crystal; system; functional; remark; result
the aqueous cleavage of the Si-O bond of Si(OSi(OH)3)F2-OSi(OH)3 (a cluster model of SiO2) by water; 3 further explicit waters, in pure water, associative path; ωB97M-V/SMD//B3LYP-D4; "this method missed its lab check; the change with temperature is unreliable"; "Gibbs free energy barrier at 80 °C (largest rise from the reactants or any preceding minimum) 49.3 kJ mol⁻¹; common logarithm of the transition-state theory (TST) rate per bond per second in pure water at 80 °C 5.6; Gibbs free energy barrier at 160 °C (largest rise from the reactants or any preceding minimum) 64.8 kJ mol⁻¹; common logarithm of the transition-state theory (TST) rate per bond per second in pure water at 160 °C 5.1"
aqueous-phase oxidation by peroxyacetic acid of the Si-Si bond in silicon modeled as a SiH(OH)2-SiH3 cluster; extra explicit H2O: 3, etchant: 1 mol/L, reaction type: multistep oxidation; ωB97M-V/SMD//B3LYP-D4; "this method missed its lab check; the change with temperature is unreliable"; "Gibbs free energy barrier at 80 °C (largest rise from the reactants or any preceding minimum) 83.4 kJ mol⁻¹; per-bond log10 TST rate (rate in s⁻¹) for 1 M etchant at T = 80 °C 0.5"
water attack on cluster-modeled SiO2 (Si(OSiH3)3-OH) with Si-O bond rupture in aqueous solution; in neat water with 3 additional explicit waters, associative route; ωB97M-V/SMD//B3LYP-D4; "this method missed its lab check; the change with temperature is unreliable"; "Gibbs free energy barrier at 80 °C (largest rise from the reactants or any preceding minimum) 92.5 kJ mol⁻¹; common logarithm of the transition-state theory (TST) rate per bond per second in pure water at 80 °C -0.8; Gibbs free energy barrier at 160 °C (largest rise from the reactants or any preceding minimum) 108.3 kJ mol⁻¹; common logarithm of the transition-state theory (TST) rate per bond per second in pure water at 160 °C -0.1"
aqueous oxidation of the Ge-Si bond of Ge(SiH3)(OH)2-SiH3 (a cluster model of SiGe) by peracetic acid with HF; 3 more explicit waters, c(etchant) = 1 mol/L, etchant preassembled, oxidation in multiple steps; ωB97M-V/SMD//B3LYP-D4; "this method missed its lab check; the change with temperature is unreliable; ωB97M-V's barriers for Ge and SiGe are far above those from measured etch rates"; "Gibbs free energy barrier at 80 °C (largest rise from the reactants or any preceding minimum) 90.0 kJ mol⁻¹; log10 k (Eyring, per bond, k in s⁻¹, 80 °C, 1 M preassociated etchant) -0.4"
wet-etch step in which aqueous F⁻ breaks the Ge-Si bond of the SiGe cluster model Ge(SiH3)(OH)2-SiH3; 1 M etchant, 3 more waters treated explicitly, associative channel; ωB97M-V/SMD//B3LYP-D4; "this method missed its lab check; the change with temperature is unreliable; ωB97M-V's barriers for Ge and SiGe are far above those from measured etch rates"; "Gibbs free energy barrier at 80 °C (largest rise from the reactants or any preceding minimum) 135.5 kJ mol⁻¹; per-bond log10 TST rate (rate in s⁻¹) for 1 M etchant at T = 80 °C -7.2"
acid-promoted hydrolysis of the Si–C linkage in Si(OH)3–CH2SiH3 (model compound for SiC or SiCO) with aqueous H3O⁺; 4 extra explicit H2O, [etchant] = 1 M, direct route, no adduct; ωB97M-V/SMD//B3LYP-D4; "this method missed its lab check; the change with temperature is unreliable; probably too high, as the hydronium must stay beside the bond"; "Gibbs free energy barrier at 80 °C (largest rise from the reactants or any preceding minimum) 172.0 kJ mol⁻¹; per-bond log10 TST rate (rate in s⁻¹) for 1 M etchant at T = 80 °C -12.6; Gibbs free energy barrier at 160 °C (largest rise from the reactants or any preceding minimum) 188.3 kJ mol⁻¹; per-bond log10 TST rate (rate in s⁻¹) for 1 M etchant at T = 160 °C -9.8"
Sc-O bond breaking by HCl(aq) in Sc2O3 modeled as a Sc(OH)F(H2O)-OSc(OH)2(H2O) cluster; 3 additional explicit water molecules, 1 M preassociated etchant, incoming ligand binds to the metal first; ωB97M-V/SMD//B3LYP-D4; "this method missed its lab check; the change with temperature is unreliable; the metal has fewer neighbors than in many solids, so may react far more easily than its film; the metal may hold too few waters; ωB97M-V's barriers on metals are below measured ones; forms with a further bridge, which can be much lower, were left out"; "Gibbs free energy barrier at 80 °C (largest rise from the reactants or any preceding minimum) 63.1 kJ mol⁻¹; log10 k (Eyring, per bond, k in s⁻¹, 80 °C, 1 M preassociated etchant) 3.5"
aqueous cleavage of the Si-Si bond of SiH-Si under the dimer of a nine-atom cage cut from Si(100) and capped with H (a cluster model of silicon) by F⁻; 3 extra explicit H2O, [etchant] = 1 M, direct route, no adduct; ωB97M-V/SMD//B3LYP-D4; "this method missed its lab check; the change with temperature is unreliable"; "Gibbs free energy barrier at 80 °C (largest rise from the reactants or any preceding minimum) 128.6 kJ mol⁻¹; per-bond log10 TST rate (rate in s⁻¹) for 1 M etchant at T = 80 °C -6.2"
the aqueous cleavage of the Si-H bond of Si(OSiH3)3-H (a cluster model of silicon's native oxide) by H3PO4; 3 further explicit waters, etchant at 1 mol/L, associative path; ωB97M-V/SMD//B3LYP-D4; "this method missed its lab check; the change with temperature is unreliable"; "Gibbs free energy barrier at 80 °C (largest rise from the reactants or any preceding minimum) 126.5 kJ mol⁻¹; per-bond log10 TST rate (rate in s⁻¹) for 1 M etchant at T = 80 °C -5.8; Gibbs free energy barrier at 160 °C (largest rise from the reactants or any preceding minimum) 145.5 kJ mol⁻¹; per-bond log10 TST rate (rate in s⁻¹) for 1 M etchant at T = 160 °C -4.6"
hydrolysis of the B–F bond in [BF3–F]⁻ by H2O in aqueous solution; direct reaction in pure water with 3 more waters included explicitly, no intermediate adduct; ωB97M-V/SMD//B3LYP-D4; "this method missed its lab check; the change with temperature is unreliable"; "Gibbs free energy barrier at 80 °C (largest rise from the reactants or any preceding minimum) 137.5 kJ mol⁻¹; common logarithm of the transition-state theory (TST) rate per bond per second in pure water at 80 °C -7.5; Gibbs free energy barrier at 160 °C (largest rise from the reactants or any preceding minimum) 145.0 kJ mol⁻¹; common logarithm of the transition-state theory (TST) rate per bond per second in pure water at 160 °C -4.5"
H3O⁺-mediated hydrolytic rupture of the Hf–N bond of the oxidized hafnium nitride surface model Hf(OH)3-NHHf(OH)3 in aqueous acid; microsolvated by 3 additional H2O, c(etchant) = 1 mol/L, bond hydrolysis; ωB97M-V/SMD//B3LYP-D4; "this method missed its lab check; the change with temperature is unreliable; rough, as its top isn't a saddle; the metal has fewer neighbors than in many solids, so may react far more easily than its film; the metal may hold too few waters; ωB97M-V's barriers on metals are below measured ones; forms with a further bridge, which can be much lower, were left out"; "Gibbs free energy barrier at 80 °C (largest rise from the reactants or any preceding minimum) 60.5 kJ mol⁻¹; per-bond log10 TST rate (rate in s⁻¹) for 1 M etchant at T = 80 °C 3.9; Gibbs free energy barrier at 160 °C (largest rise from the reactants or any preceding minimum) 60.2 kJ mol⁻¹; per-bond log10 TST rate (rate in s⁻¹) for 1 M etchant at T = 160 °C 5.7"
Y-O bond breaking by HF(aq) in Y2O3 modeled as an YCl2(H2O)-OY(OH)2(H2O) cluster; with 3 extra explicit water molecules and 1 M etchant, route where the new group first attaches to the metal; ωB97M-V/SMD//B3LYP-D4; "this method missed its lab check; the change with temperature is unreliable; the metal has fewer neighbors than in many solids, so may react far more easily than its film; the metal may hold too few waters; ωB97M-V's barriers on metals are below measured ones; forms with a further bridge, which can be much lower, were left out"; "Gibbs free energy barrier at 80 °C (largest rise from the reactants or any preceding minimum) 46.9 kJ mol⁻¹; per-bond log10 TST rate (rate in s⁻¹) for 1 M etchant at T = 80 °C 5.9"
reaction of water with Si(CH2SiH3)2F–CH2SiH3 (model compound for SiC or SiCO) that cleaves the Si–C linkage in aqueous solution; in neat water with 3 additional explicit waters, associative route; ωB97M-V/SMD//B3LYP-D4; "this method missed its lab check; the change with temperature is unreliable"; "Gibbs free energy barrier at 80 °C (largest rise from the reactants or any preceding minimum) 191.0 kJ mol⁻¹; common logarithm of the transition-state theory (TST) rate per bond per second in pure water at 80 °C -15.4; Gibbs free energy barrier at 160 °C (largest rise from the reactants or any preceding minimum) 204.9 kJ mol⁻¹; common logarithm of the transition-state theory (TST) rate per bond per second in pure water at 160 °C -11.8"
the aqueous cleavage of the B-N bond of B(OH)2-NHB(NH2)2 (a cluster model of boron nitride) by HF with H3O⁺; 3 further explicit waters, etchant at 1 mol/L, its parts already together, associative path; ωB97M-V/SMD//B3LYP-D4; "this method missed its lab check; the change with temperature is unreliable"; "Gibbs free energy barrier at 80 °C (largest rise from the reactants or any preceding minimum) 40.3 kJ mol⁻¹; log10 k (Eyring, per bond, k in s⁻¹, 80 °C, 1 M preassociated etchant) 6.9"
the aqueous cleavage of the Hf-N bond of Hf(OH)3-NHHf(OH)3 (a cluster model of the oxidised surface of a nitride of Hf) by H3PO4; 3 further explicit waters, etchant at 1 mol/L, a path on which the metal first binds the new group; ωB97M-V/SMD//B3LYP-D4; "this method missed its lab check; the change with temperature is unreliable; rough, as its top isn't a saddle; the metal has fewer neighbors than in many solids, so may react far more easily than its film; the metal may hold too few waters; ωB97M-V's barriers on metals are below measured ones; forms with a further bridge, which can be much lower, were left out"; "Gibbs free energy barrier at 80 °C (largest rise from the reactants or any preceding minimum) 67.7 kJ mol⁻¹; per-bond log10 TST rate (rate in s⁻¹) for 1 M etchant at T = 80 °C 2.9; Gibbs free energy barrier at 160 °C (largest rise from the reactants or any preceding minimum) 67.9 kJ mol⁻¹; per-bond log10 TST rate (rate in s⁻¹) for 1 M etchant at T = 160 °C 4.8"
reaction in which aqueous F⁻ cleaves the Si-H bond of Si(OH)2F-H; 1 M etchant, 3 more waters treated explicitly, associative channel; ωB97M-V/SMD//B3LYP-D4; "this method missed its lab check; the change with temperature is unreliable"; "Gibbs free energy barrier at 80 °C (largest rise from the reactants or any preceding minimum) 86.0 kJ mol⁻¹; per-bond log10 TST rate (rate in s⁻¹) for 1 M etchant at T = 80 °C 0.1"
acid-assisted (H3O⁺) Si–N bond breaking by H2O at Si(NH2)2-NH in the Si3N4 model ring Si(NH2)2NH(SiH2NH)2 in aqueous medium; 1 M etchant, 3 more waters treated explicitly, associative channel; ωB97M-V/SMD//B3LYP-D4; "this method missed its lab check; the change with temperature is unreliable; probably overstates the barrier, as another protonated group would leave first; another path, with a much lower barrier, may be taken instead; ωB97M-V's Si-N barriers are far below those from measured etch rates"; "Gibbs free energy barrier at 80 °C (largest rise from the reactants or any preceding minimum) 70.6 kJ mol⁻¹; per-bond log10 TST rate (rate in s⁻¹) for 1 M etchant at T = 80 °C 2.4; Gibbs free energy barrier at 160 °C (largest rise from the reactants or any preceding minimum) 73.2 kJ mol⁻¹; per-bond log10 TST rate (rate in s⁻¹) for 1 M etchant at T = 160 °C 4.1"
the aqueous cleavage of the Si-H bond of Si(OH)F2-H by water; 3 further explicit waters, in pure water, associative path; ωB97M-V/SMD//B3LYP-D4; "this method missed its lab check; the change with temperature is unreliable"; "Gibbs free energy barrier at 80 °C (largest rise from the reactants or any preceding minimum) 85.4 kJ mol⁻¹; common logarithm of the transition-state theory (TST) rate per bond per second in pure water at 80 °C 0.2; Gibbs free energy barrier at 160 °C (largest rise from the reactants or any preceding minimum) 97.4 kJ mol⁻¹; common logarithm of the transition-state theory (TST) rate per bond per second in pure water at 160 °C 1.2"
aqueous cleavage of the Si-H bond of SiH(SiH3)2-H (a cluster model of silicon) by OH⁻ with N(CH3)4⁺; associative reaction path, 1 M etchant as a preformed complex, 3 added explicit waters; ωB97M-V/SMD//B3LYP-D4; "this method missed its lab check; the change with temperature is unreliable; rough, as its top isn't a saddle"; "Gibbs free energy barrier at 80 °C (largest rise from the reactants or any preceding minimum) 71.8 kJ mol⁻¹; log10 k (Eyring, per bond, k in s⁻¹, 80 °C, 1 M preassociated etchant) 2.2"
aqueous GeCl(OH)2-OGeH3 + OH⁻ reaction (Ge–O cleavage, GeO2 cluster model); 1 M etchant, 3 more waters treated explicitly, associative channel; ωB97M-V/SMD//B3LYP-D4; "this method missed its lab check; the change with temperature is unreliable"; "Gibbs free energy barrier at 80 °C (largest rise from the reactants or any preceding minimum) 61.3 kJ mol⁻¹; per-bond log10 TST rate (rate in s⁻¹) for 1 M etchant at T = 80 °C 3.8"
Ge-H bond oxidation by aqueous HO2⁻ (SiGe cluster model GeH2(SiH3)-H); one-step oxidation pathway at c_etchant = 1 M, model with 3 additional explicit H₂O; ωB97M-V/SMD//B3LYP-D4; "this method missed its lab check; the change with temperature is unreliable; B3LYP-D4 and ωB97M-V disagree, so the saddle may be misplaced; probably too high, as this functional overestimates saddles with a long O-O bond; ωB97M-V's barriers for Ge and SiGe are far above those from measured etch rates"; "Gibbs free energy barrier at 80 °C (largest rise from the reactants or any preceding minimum) 145.8 kJ mol⁻¹; per-bond log10 TST rate (rate in s⁻¹) for 1 M etchant at T = 80 °C -8.7"
Si–Si bond-breaking reaction in H2O solution between the OH⁻ anion and the Si(OH)-Si backbond of the H-saturated Si9 single-dimer cluster representing the Si(100) surface; 1 M etchant, 3 more waters treated explicitly, associative channel; ωB97M-V/SMD//B3LYP-D4; "this method missed its lab check; the change with temperature is unreliable"; "Gibbs free energy barrier at 80 °C (largest rise from the reactants or any preceding minimum) 53.5 kJ mol⁻¹; per-bond log10 TST rate (rate in s⁻¹) for 1 M etchant at T = 80 °C 5.0"
the aqueous cleavage of the Ge-Sn bond of GeF3-SnH3 (a cluster model of GeSn) by OH⁻; 3 further explicit waters, etchant at 1 mol/L, associative path; ωB97M-V/SMD//B3LYP-D4; "this method missed its lab check; the change with temperature is unreliable"; "Gibbs free energy barrier at 80 °C (largest rise from the reactants or any preceding minimum) 105.3 kJ mol⁻¹; per-bond log10 TST rate (rate in s⁻¹) for 1 M etchant at T = 80 °C -2.7"
the aqueous cleavage of the Si-O bond of Si(OH)3-OAl(OH)2(H2O) (a cluster model of a silicate of Al) by OH⁻; 3 further explicit waters, etchant at 1 mol/L, associative path; ωB97M-V/SMD//B3LYP-D4; "this method missed its lab check; the change with temperature is unreliable; the metal has fewer neighbors than in many solids, so may react far more easily than its film; the metal may hold too few waters; forms with a further bridge, which can be much lower, were left out"; "Gibbs free energy barrier at 80 °C (largest rise from the reactants or any preceding minimum) 114.8 kJ mol⁻¹; per-bond log10 TST rate (rate in s⁻¹) for 1 M etchant at T = 80 °C -4.1"
the aqueous cleavage of the Y-O bond of Y(OH)2(H2O)-OSi(OH)3 (a cluster model of a silicate of Y) by H3PO4; 3 further explicit waters, etchant at 1 mol/L, a path on which the metal first binds the new group; ωB97M-V/SMD//B3LYP-D4; "this method missed its lab check; the change with temperature is unreliable; rough, as its top isn't a saddle; the metal has fewer neighbors than in many solids, so may react far more easily than its film; the metal may hold too few waters; ωB97M-V's barriers on metals are below measured ones; forms with a further bridge, which can be much lower, were left out"; "free energy of activation ΔG_act (80 °C, max. rise from reactants or any prior minimum, even off-path) 54.7 kJ mol⁻¹; per-bond log10 TST rate (rate in s⁻¹) for 1 M etchant at T = 80 °C 4.8; free energy of activation ΔG_act (160 °C, max. rise from reactants or any prior minimum, even off-path) 56.0 kJ mol⁻¹; per-bond log10 TST rate (rate in s⁻¹) for 1 M etchant at T = 160 °C 6.2"
HF2⁻-induced rupture of the Si–C bond of Si(OH)3-CH2SiH3 (a molecular model of SiC or SiCO) in aqueous media; 1 M etchant, 6 more waters treated explicitly, associative channel; ωB97M-V/SMD//B3LYP-D4; "this method missed its lab check; the change with temperature is unreliable"; "Gibbs free energy barrier at 80 °C (largest rise from the reactants or any preceding minimum) 161.4 kJ mol⁻¹; per-bond log10 TST rate (rate in s⁻¹) for 1 M etchant at T = 80 °C -11.0"
rupture of the silicon–carbon bond of the low-k organosilicate model compound SiF3-CH3 by HF in an aqueous medium; no further explicit waters, etchant at 1 mol/L, direct path with no adduct; ωB97M-V/SMD//B3LYP-D4; "this method missed its lab check; the change with temperature is unreliable"; "Gibbs free energy barrier at 80 °C (largest rise from the reactants or any preceding minimum) 175.0 kJ mol⁻¹; per-bond log10 TST rate (rate in s⁻¹) for 1 M etchant at T = 80 °C -13.0"
oxidative attack of H2SO5 on the Ge–Si bond of the GeH2(SiH3)–SiH3 cluster model of SiGe in water; 3 extra waters included explicitly, relative to the preassociated etchant at 1 M, single-step oxidation path; ωB97M-V/SMD//B3LYP-D4; "this method missed its lab check; the change with temperature is unreliable; ωB97M-V's barriers for Ge and SiGe are far above those from measured etch rates"; "Gibbs free energy barrier at 80 °C (largest rise from the reactants or any preceding minimum) 139.8 kJ mol⁻¹; log10 k (Eyring, per bond, k in s⁻¹, 80 °C, 1 M preassociated etchant) -7.8; Gibbs free energy barrier at 130 °C (largest rise from the reactants or any preceding minimum) 148.4 kJ mol⁻¹; log10 k (Eyring, per bond, k in s⁻¹, 130 °C, 1 M preassociated etchant) -6.3"
Nb-O bond breaking by HF(aq) in Nb2O5 modeled as a NbO(OH)2-ONbO(OH)2 cluster; with 3 extra explicit water molecules and 1 M etchant, route where the new group first attaches to the metal; ωB97M-V/SMD//B3LYP-D4; "this method missed its lab check; the change with temperature is unreliable; a lower path may exist; the metal has fewer neighbors than in many solids, so may react far more easily than its film; the metal may hold too few waters; ωB97M-V's barriers on metals are below measured ones; forms with a further bridge, which can be much lower, were left out"; "free energy of activation ΔG_act (80 °C, max. rise from reactants or any prior minimum, even off-path) 74.8 kJ mol⁻¹; per-bond log10 TST rate (rate in s⁻¹) for 1 M etchant at T = 80 °C 1.8"
hydrolysis by H2O(l) of the Si–N linkage in hydrogen-rich nitride or polysilazane modeled as the SiH3-NHSiH3 cluster; in neat water with 3 additional explicit waters, associative route; ωB97M-V/SMD//B3LYP-D4; "this method missed its lab check; the change with temperature is unreliable; ωB97M-V's Si-N barriers are far below those from measured etch rates"; "Gibbs free energy barrier at 80 °C (largest rise from the reactants or any preceding minimum) 107.8 kJ mol⁻¹; common logarithm of the transition-state theory (TST) rate per bond per second in pure water at 80 °C -3.1; Gibbs free energy barrier at 160 °C (largest rise from the reactants or any preceding minimum) 120.4 kJ mol⁻¹; common logarithm of the transition-state theory (TST) rate per bond per second in pure water at 160 °C -1.6"
silicon–hydrogen bond hydrolysis in SiH3-H by liquid water; direct reaction in pure water with 3 more waters included explicitly, no intermediate adduct; ωB97M-V/SMD//B3LYP-D4; "this method missed its lab check; the change with temperature is unreliable"; "Gibbs free energy barrier at 80 °C (largest rise from the reactants or any preceding minimum) 138.3 kJ mol⁻¹; common logarithm of the transition-state theory (TST) rate per bond per second in pure water at 80 °C -7.6; Gibbs free energy barrier at 160 °C (largest rise from the reactants or any preceding minimum) 150.3 kJ mol⁻¹; common logarithm of the transition-state theory (TST) rate per bond per second in pure water at 160 °C -5.2"
Si–O bond-breaking reaction of the SiO2 model cluster Si(OH)3-OSiH3 with HF and H3PO4 in water; associative reaction path, 1 M etchant as a preformed complex, 3 added explicit waters; ωB97M-V/SMD//B3LYP-D4; "this method missed its lab check; the change with temperature is unreliable"; "Gibbs free energy barrier at 80 °C (largest rise from the reactants or any preceding minimum) 64.3 kJ mol⁻¹; log10 k (Eyring, per bond, k in s⁻¹, 80 °C, 1 M preassociated etchant) 3.4; Gibbs free energy barrier at 160 °C (largest rise from the reactants or any preceding minimum) 82.2 kJ mol⁻¹; log10 k (Eyring, per bond, k in s⁻¹, 160 °C, 1 M preassociated etchant) 3.0"